First-principles data

Calculations on ordered RbKZnSi0.5Ge0.5 (No. 8) (Cm-ordered, unlike-pair fraction 67%) with HLE16 yield a directionally averaged hole effective mass (harmonic mean) of 1.665 m_0.

Calculations on Ir2HgGa (No. 225) with r2SCAN (remark: without LO-TO splitting) yield a top zone-centre optical mode of 171 cm⁻¹.

With HISS, we obtain for SrOsF6 (No. 148) (same cell size and shape as BaOsF6) a computed E_g of 3.4 eV.

With r²SCAN+rVV10, we obtain for ordered SnS1.5Te0.5 (No. 156) a density of states N(E) averaged over approximately E_F ± 0.2 eV of 0.200 states/eV per atom.

Calculations on TaAlSi (No. 151) with PBEsol yield a density of states N(E) averaged over approximately E_F ± 0.2 eV of 0.433 states/eV per atom.

Calculations on ordered Hf0.5Zr0.25Ti0.25N (No. 47) with PBEsol yield a formation enthalpy of -1.9 eV/atom.

Calculations on Ba2Zn2Pb (No. 15) with r2SCAN yield a computed E_g of 0.0 eV.

Calculations on wurtzite-stannite copper zinc germanium sulfide (No. 31) with HSE06 yield an atomic volume of 19 Å^3/atom.